DFT results

* Au4Pt2La3 [P-62m, hexagonal]: r2SCAN mean atomic volume 23.1 A^3/atom
* Mn4LaC4 [Cm, monoclinic]: r2SCAN formation enthalpy -0.05 eV/atom
* LuRbSb2O7 [Ima2, orthorhombic]: r2SCAN mean atomic volume 13.4 A^3/atom
* NaBaTaTcO6 [F-43m]: HSE06 largest local moment 1.67 Bohr magnetons, saturation magnetic polarisation J_s 0.00 T, energy gain of the FM state over the most stable alternative spin configuration -82 meV per magnetic atom
* NbTcCo [Imma]: r2SCAN largest local moment 1.62 Bohr magnetons, saturation magnetic polarisation J_s 0.00 T, abs(P(E_F)) 0.00 %, energy gain of the FM state over the most stable alternative spin configuration -76 meV per magnetic atom
* Bi2NbO5 [P2]: r2SCAN+rVV10 mean atomic volume 15.2 A^3/atom
* V3Sc2Sb4 [P6_3/mmc, hexagonal]: r2SCAN+rVV10 (remark: the magnetic order is undecided) magnetization M 0.05 μB/atom
* CaBeMn3O8 [R-3m]: HSE06 calculated band gap E_g 3.10 eV
* Fe2NiCl6 [Pnnm, orthorhombic]: r2SCAN+U+rVV10 mean atomic volume 20.1 A^3/atom
* Pt2MoO7 [P-1]: HSE06 calculated band gap E_g 1.58 eV
* Mg2BaTe3 [P-4m2, tetragonal]: r2SCAN magnetization M 0.00 μB/atom
* BeMgH4 [Pnma, orthorhombic]: HSE06 calculated min. direct gap 5.36 eV